{"formula": "amorphous InGaZnO4 of low density (5.53 g/cm³)", "case": "O atom (bonded to 1 In and 2 Ga; 3.68 Å from the defect) at interstitial H (charge -1; as a hydroxyl; nearest metals Zn at 2.5 Å, Ga at 2.6 Å, In at 2.7 Å, Zn at 2.8 Å and Ga at 3.0 Å)", "xc": "DFT (r2SCAN)", "remark": "such values missed their lab check; a learned potential made the glass; the structure isn't a minimum in HSE06; metals trap two of the electrons, and in HSE06 such forms are almost never as stable as charge +1; includes a lasting rearrangement of the glass", "C_Q(¹⁷O) [MHz]": 5.08, "quadrupolar asymmetry parameter η_Q": 0.54}